Computed values

With r2SCAN+U, we obtain for the (110) surface of MnTiSiO5 (P-1) a surface energy σ of 0.87 J/m^2.
With r²SCAN, we obtain for Ge7 Y3 (Cmmm) a formation energy of -0.54 eV per atom.